Simulation summary

Compound	Space group	Case	Theory	Result
α-boron suboxide	-	+1.6% uniaxial deformation along [1-100], cell otherwise fixed	PET-MAD-S 1.6+D3(BJ) (machine-learned potential)	strain energy 3.197 meV/atom; uniaxial tensile stress (negative in compression) 8.609 GPa
ScGe2SbTe5	P3m1	+0.8% uniaxial strain along [1-100]	rev-vdW-DF2	strain energy 0.330 meV/atom; uniaxial tensile stress (negative in compression) 0.482 GPa
ordered W0.5Mo0.5Se2	P-3m1, trigonal	-1.5% equibiaxial strain in (0001)	rev-vdW-DF2	strain energy 6.730 meV/atom; direction-averaged in-plane stress σip (positive for tension) -3.475 GPa
zircon thorium germanate	-	uniaxially strained by -3% along [100]	PBEsol	strain energy 10.66 meV/atom; uniaxial tensile stress (negative in compression) -8.149 GPa